Calculations on a (012)-oriented manganese monosilicide surface (Pnma, No. 62) with r²SCAN yield a work function of 4.1 eV. With HSE06, we obtain for CaBiSbO6 (P312, No. 149) a calculated band gap of 3.3 eV. With r2SCAN+U+rVV10, we obtain for W5Re2O22 (Cmc2_1, No. 36) a volume of 14 Å³/atom. With r²SCAN, we obtain for a (211)-oriented Zn2GeS4 surface (I-42m, No. 121) a surface energy of 0.5 J/m2. With r²SCAN, we obtain for Mg3AlV8O16 (P-4m2, No. 115) a density of 4.34 g/cm³, an energy above competing phases of 3 meV/atom and a cohesive energy of 6.05 eV/atom. With r²SCAN, we obtain for Zr2Si2AsTe (P4/nmm, No. 129) a formation energy of -0.8 eV/atom. With r2SCAN+rVV10, we obtain for CsNaLiSb (R-3m) a net magnetic moment of 0.0 μB/atom. With PBEsol, we obtain for Na3Ca2NbO6 (Fddd, No. 70) a bulk modulus of 90 GPa. With PBEsol, we obtain for a (0001)-oriented Y2Pd6B surface (R-3m, No. 166) a work function of 4.4 eV. With r2SCAN+rVV10, we obtain for Cs2HgSe (Fm-3m) a density of 5.90 g/cm³ and a cohesive energy of 2.20 eV/atom. Calculations on Sr2ZnAsN (P4/mmm, No. 123) with r²SCAN yield a volume of 22 Å³/atom. With r²SCAN, we obtain for YPd6Sn (Fm-3m, No. 225) a formation energy of -0.7 eV/atom. With r2SCAN+rVV10, we obtain for NaTaSe2 (P-6m2, No. 187) a formation energy of -1.1 eV/atom. Calculations on NaCa3GaSb2Te2 (P2_1/c, No. 14) with r²SCAN yield a formation energy of -1.2 eV/atom. With r²SCAN, we obtain for a (011)-oriented Mo4NiPt3 surface (Pmmn, No. 59) a work function of 4.8 eV. With r²SCAN, we obtain for a (001)-oriented YPd surface (Pnma, No. 62) a work function of 3.2 eV.